## ScCsS₂ [P6₃/mmc, no. 194]
DFT (LDA) results
remark: without LO-TO splitting
top optical phonon: 370 cm⁻¹